DFT results

interstitial oxygen near the interface of SiO₂ on Si₃N₄, d = 1.9 Å from interface 1 into a-SiO₂, bonding: 2 Si (q = +2), 2 Si (q = -2) by HSE06 (remark: one site in one model; a metastable level; includes a wider rearrangement of the stack; the defect moves or rebonds away from this site; this method missed its lab check) → transition level above valence band of amorphous Si3N4 (0/-1) 3.50 eV, transition level below conduction band of amorphous Si3N4 (0/-1) 0.94 eV, transition level above valence band of amorphous SiO2 (0/-1) 5.91 eV, transition level below conduction band of amorphous SiO2 (0/-1) 1.56 eV
near-interfacial V_N in an amorphous Al₂O₃/Si₃N₄ bilayer, both layers amorphous, d = 0.2 Å from interface 2 into a-Si₃N₄, first shell 2 Al / 2 Si by r2SCAN (remark: one site in one model; a metastable level in HSE06; the defect moves or rebonds away from this site; includes a wider rearrangement of the stack; not converged with the cell's size; the same calculation in HSE06 missed its lab check) → transition level above valence band of amorphous Si3N4 (+3/+2) 2.20 eV